1. AlH3(N(CH3)3) adsorbed on Ir(111): detailed balance with unit sticking on optB88-vdW//rev-vdW-DF2 (remark: the same calculation in rev-vdW-DF2 missed its lab check on binding energies) log10 of the desorption rate constant in s⁻¹ (200 °C) -27.2, log10 of the desorption rate constant in s⁻¹ (300 °C) -19.5, log10 of the desorption rate constant in s⁻¹ (400 °C) -14.1